Computed values

| compound | space group | system | functional | remark | result |
|---|---|---|---|---|---|
| ordered Sc0.5Al0.5N | R-3m, No. 166 | (0001) in-plane biaxial strain of +3%, no out-of-plane cell relaxation | PBEsol | - | E_strained − E_unstrained 30.03 meV per atom; mean in-plane stress (negative in compression) 15.73 GPa |
| Al3 As2 In1 P2 | Amm2, No. 38 | uniaxial strain ε = +2.4% along [100] | r2SCAN | - | E_strained − E_unstrained 4.559 meV per atom; σ (uniaxial, tension positive) 2.643 GPa |
| Al1 As2 Ga1 In2 Sb2 | Pm, No. 6 | biaxial ε_∥ = +3%, (001) plane | GAM | - | E_strained − E_unstrained 13.90 meV per atom; mean in-plane stress (negative in compression) 2.390 GPa |
| ordered Sn0.125Si0.875 | R3, No. 146 | biaxial ε_∥ = +3%, (0001) plane | MACE-MPA-0 (machine-learned potential) | - | E_strained − E_unstrained 13.78 meV per atom; mean in-plane stress (negative in compression) 3.545 GPa |
| Al3 Ga2 In1 Sb6 | P3m1, No. 156 | (11-20) in-plane biaxial strain of +2%, no out-of-plane cell relaxation | LDA | - | E_strained − E_unstrained 8.742 meV per atom; mean in-plane stress (negative in compression) 2.277 GPa |
| Mg2 Pd3 Sc1 | P4/mmm, No. 123 | uniaxial strain ε = +3% along [110] | AM05 | doubtful | E_strained − E_unstrained 3.980 meV per atom |
| Cl2 Se2 Th1 | C2/m, No. 12 | biaxial ε_∥ = +1.5%, (001) plane | MACE-MPA-0+D3(BJ) (machine-learned potential) | - | E_strained − E_unstrained 2.885 meV per atom; mean in-plane stress (negative in compression) 1.055 GPa |
| r-BN | R3m, No. 160 | uniaxial strain ε = +3% along [11-20] | r2SCAN+rVV10 | - | E_strained − E_unstrained 20.51 meV per atom; σ (uniaxial, tension positive) 24.83 GPa |
| La1 O4 Ta1 | Cmc21, No. 36 | under uniaxial strain of +2% in the [010] direction, other dimensions fixed | SevenNet-0 (machine-learned potential) | - | E_strained − E_unstrained 2.043 meV per atom; σ (uniaxial, tension positive) 2.262 GPa |
| BiSbOS2 | P4/nmm | +3% biaxial strain in the (001) plane, other dimensions held | SevenNet-l3i5+D3(BJ) (machine-learned potential) | - | E_strained − E_unstrained 23.30 meV per atom; mean in-plane stress (negative in compression) 5.691 GPa |
| Cd2 Se3 Te1 Zn2 | Pm, No. 6 | sheared by +6.75% between the [001] and [010] axes | PET-OMAD-S (machine-learned potential) | - | E_strained − E_unstrained 6.477 meV per atom; τ 1.164 GPa |
| Ag1 K2 Sb1 | Cmcm, No. 63 | under uniaxial strain of -2.25% in the [100] direction, other dimensions fixed | r2SCAN | - | E_strained − E_unstrained 2.248 meV per atom; σ (uniaxial, tension positive) -0.960 GPa |
| Pt2AgAu | P2/m | -1% biaxial strain in the (001) plane | EAM (force field) | - | E_strained − E_unstrained 2.677 meV per atom; mean in-plane stress (negative in compression) -2.808 GPa |
| Fr2 H3 Rb1 | I4/mmm, No. 139 | biaxial ε_∥ = -1%, (100) plane | PBEsol | - | E_strained − E_unstrained 0.420 meV per atom; mean in-plane stress (negative in compression) -0.232 GPa |
| I3 P1 Zn3 | Pm, No. 6 | uniaxial strain ε = -1.2% along [100] | LDA | - | E_strained − E_unstrained 0.876 meV per atom; σ (uniaxial, tension positive) -0.834 GPa |
| Cu2 Hf1 | P6/mmm, No. 191 | biaxial ε_∥ = +0.75%, (0001) plane | SG4 | doubtful | E_strained − E_unstrained 1.357 meV per atom |
| SnGeO4 | Cmmm | +3% biaxial strain in the (001) plane | rigid-ion Morse (force field) | - | E_strained − E_unstrained 26.21 meV per atom; mean in-plane stress (negative in compression) 12.43 GPa |
| Cd1 Mg1 S4 Zn2 | I-42m, No. 121 | uniaxial strain ε = +1.5% along [110] | rMS-RPBEl | - | E_strained − E_unstrained 1.301 meV per atom; σ (uniaxial, tension positive) 1.246 GPa |
| Li1 Te2 V1 | P63/mmc, No. 194 | biaxial ε_∥ = +2%, (0001) plane | MS2 | - | E_strained − E_unstrained 5.729 meV per atom; mean in-plane stress (negative in compression) 2.224 GPa |
| CdZnS2 | P3m1 | +1% biaxial strain in the (0001) plane | Stillinger-Weber (force field) | - | E_strained − E_unstrained 2.132 meV per atom; mean in-plane stress (negative in compression) 1.517 GPa |
| Cl6 Cs1 Pb1 Tl1 | P312, No. 149 | biaxial ε_∥ = -1%, (11-20) plane | PBEsol | - | E_strained − E_unstrained 0.219 meV per atom; mean in-plane stress (negative in compression) -0.092 GPa |
| Cd1 Mg2 Se4 Zn1 | P-4m2, No. 115 | biaxial ε_∥ = -2%, (110) plane | r2SCAN | - | E_strained − E_unstrained 3.592 meV per atom; mean in-plane stress (negative in compression) -1.133 GPa |
| 3R beta-CuCNS | R3m | +2% uniaxial strain along [11-20], other dimensions held | optPBE-vdW | - | E_strained − E_unstrained 0.881 meV per atom; σ (uniaxial, tension positive) 0.966 GPa |
| ZrGa2-type TiAl2 | - | sheared by +2.25% between the [100] and [001] axes | MACE-MPA-0 (machine-learned potential) | - | E_strained − E_unstrained 2.830 meV per atom; τ 2.559 GPa |